Simulation summary

* trigonal GeSi3C3Sn (P3m1, #156), gallium replacing germanium (GaGe), substitution level 1/4: r²SCAN (remark: doubtful: it includes the strain energy of another functional's geometry) ΔE_sub -0.2 eV
* fluorite-type CoSi2 (Fm-3m, #225), germanium replacing silicon (GeSi), substitution level 1/16: GGA-PBE ΔE_sub 0.7 eV
* rhombohedral SnSi3 (R3m, #160), phosphorus replacing silicon (PSi) (next to 3 Si and 1 Sn), in-plane biaxial strain of +3%, (0001) orientation (pseudocubic {111}), 1-in-21 substitution: MACE-MPA-0 (machine-learned potential) ΔE_sub 0.1 eV
* tetragonal Ba5Si3 (P4/ncc, #130), strontium replacing barium (SrBa) (13-fold site), substitution level 1/20: vdW-DF-cx (remark: doubtful: it includes the strain energy of another functional's geometry) ΔE_sub -0.1 eV
* rhombohedral PbCdS2 (R-3m, #166), antimony replacing lead (SbPb), substitution level 1/7: PET-MAD-S 1.6 (machine-learned potential) ΔE_sub 1.3 eV
* rhombohedral Al2O3 (R3m, #160), phosphorus replacing oxygen (PO) (site 2 of 3), substitution level 1/21: GGA-PBEsol ΔE_sub 8.6 eV
* rhombohedral Mg2Zn3O5 (R-3m, #166), copper replacing zinc (CuZn) (site 2 of 2), substitution level 1/12: GGA-PBE ΔE_sub 2.0 eV
* rutile TiO2 (P4_2/mnm, #136), aluminum replacing titanium (AlTi), (001)-oriented, in-plane biaxial strain of +1.2%, 1 of 8 sites doped: LDA ΔE_sub 2.7 eV
* Ga4Se3S (P3m1), Si substituting for Ga (site 1 of 4), 1 in 16: LDA (remark: doubtful: it includes the strain energy of another functional's geometry) ΔE_sub 1.5 eV
* cubic LiPdAl2 (Fm-3m, #225), manganese replacing lithium (MnLi), substitution level 1/8: GGA-PBEsol (remark: doubtful) ΔE_sub 0.5 eV
* hexagonal WMoS4 (P-6m2, #187), bismuth replacing tungsten (BiW), substitution level 1/4: optB88-vdW (remark: doubtful: it includes the strain energy of another functional's geometry) ΔE_sub 6.1 eV
* MgCd4ZnSe6 (Pm), Te substituting for Se (site 2 of 6), 1 in 12: TPSS (remark: doubtful: it includes the strain energy of another functional's geometry) ΔE_sub 0.6 eV
* MoVS2Se2 (P3m1), Sb substituting for Se (next to 3 Mo), 1 in 8: PBE+D3(BJ) ΔE_sub 1.8 eV
* AlNbO4 (Pbcn), Cl substituting for O (next to 1 Al and 2 Nb), 1 in 32: GGA-PBEsol ΔE_sub 4.1 eV
* trigonal Pt4SSe6Te (P3m1, #156), bismuth replacing selenium (BiSe) (site 3 of 6), substitution level 1/24: optB88-vdW (remark: doubtful: it includes the strain energy of another functional's geometry) ΔE_sub 0.5 eV
* tetragonal InTe (I4/mcm, #140), cadmium replacing indium (CdIn) (10-fold site), substitution level 1/16: GGA-PBEsol (remark: doubtful) ΔE_sub 0.5 eV
* trigonal Cd3S2Se (P3m1, #156), arsenic replacing selenium (AsSe) (site 1 of 2), substitution level 1/6: PET-MAD-S 1.6 (machine-learned potential) ΔE_sub 2.0 eV
* alpha-SnO (P4/nmm, #129), fluorine replacing oxygen (FO), substitution level 1/16: SevenNet-l3i5 (machine-learned potential) (remark: doubtful: it includes the strain energy of another functional's geometry) ΔE_sub -0.3 eV
* cubic TaNbCo4 (F-43m, #216), zinc replacing cobalt (ZnCo), substitution level 1/16: PET-OMat-S (machine-learned potential) ΔE_sub 0.3 eV
* orthorhombic GeSi7 (Amm2, #38), arsenic replacing germanium (AsGe), substitution level 1/4: MACE-MPA-0 (machine-learned potential) ΔE_sub 0.1 eV
* trigonal GeSi4C5 (P3m1, #156), gallium replacing germanium (GaGe), substitution level 1/4: TPSS (remark: doubtful: it includes the strain energy of another functional's geometry) ΔE_sub 0.8 eV
* rhombohedral Mg3Al2O6 (R3m, #160), silver replacing magnesium (AgMg) (site 2 of 3), substitution level 1/12: MACE-MPA-0 (machine-learned potential) ΔE_sub 4.3 eV
* monoclinic In5PAs4 (Cm, #8), tellurium replacing arsenic (TeAs) (site 1 of 4), substitution level 1/12: MACE-MPA-0 (machine-learned potential) ΔE_sub 0.2 eV
* trigonal TaNbN (P31m, #157), boron replacing nitrogen (BN) (site 2 of 2), substitution level 1/9: PET-OMat-S (machine-learned potential) ΔE_sub 1.8 eV